Computed values

According to SCAN, Pd6SiGe2 (P3) (remark: doubtful: it includes the strain energy of another functional's geometry) has an enthalpy of mixing ΔH_mix from the P31m end members Pd2Si and Pd2Ge of 1.143 meV/atom.